First-principles data

CoPt (100) (P4/mmm)/AlAs (110) (F-43m), coincidence cell 2 by r2SCAN+rVV10 (remark: this method failed a lab check: work of separation) => work per unit area to separate the interface into two free surfaces 2.73 J/m2